monoclinic SiGe₂N₄ [P2₁/m, monoclinic], +1.5% biaxial strain parallel to (001) | r²SCAN | E_strained − E_unstrained 6.228 meV/atom | direction-averaged in-plane stress σ_ip (positive for tension) 5.887 GPa
hexagonal ordered In₀.₅Ga₀.₅S [P6̄m2, hexagonal], ε_[0001] = +1.5%, uniaxial | SevenNet-l3i5+D3(BJ) (machine-learned potential) | E_strained − E_unstrained 0.715 meV/atom | uniaxial stress σ (positive in tension) 0.600 GPa
γ-Si₃N₄, -1.6% biaxial strain parallel to (001) | PET-OMat-S (machine-learned potential) | E_strained − E_unstrained 8.119 meV/atom | direction-averaged in-plane stress σ_ip (positive for tension) -9.900 GPa
orthorhombic NbMnP [Pnma, orthorhombic], ε_[010] = -3%, uniaxial | MACE-MPA-0 (machine-learned potential) | E_strained − E_unstrained 4.224 meV/atom | uniaxial stress σ (positive in tension) -3.647 GPa
hexagonal ordered Ge₁.₅Si₁.₅N₄ [P6̄, hexagonal], ε_biax = +2% in the (0001) plane, all other strains zero | SevenNet-l3i5 (machine-learned potential) | E_strained − E_unstrained 13.18 meV/atom | direction-averaged in-plane stress σ_ip (positive for tension) 8.742 GPa
monoclinic ordered Hg₀.₅Zn₀.₅S [Cm, monoclinic], ε_[010] = -3%, uniaxial | Stillinger-Weber (force field) | E_strained − E_unstrained 4.730 meV/atom | uniaxial stress σ (positive in tension) -1.959 GPa
trigonal ordered CdS₀.₁₂₅Se₀.₅Te₀.₃₇₅ [P3m1, trigonal], -1% biaxial strain parallel to (0001) | GGA-PBE | E_strained − E_unstrained 1.720 meV/atom | direction-averaged in-plane stress σ_ip (positive for tension) -0.726 GPa
trigonal Au₂BiScO₄ [P3̄m1, trigonal], -1.5% biaxial strain parallel to (0001) | AM05 | E_strained − E_unstrained 2.800 meV/atom | direction-averaged in-plane stress σ_ip (positive for tension) -1.903 GPa